Simulation summary

CaO<sub>3</sub> (Aea2), wavelength: 589 / HSE06 with independent particles, at 589 nm / sub-direct-gap refractive index at 589 nm calculated with the HSE06 hybrid functional 1.68 / HSE06 birefringence at 589 nm (if below the direct band gap) 0.054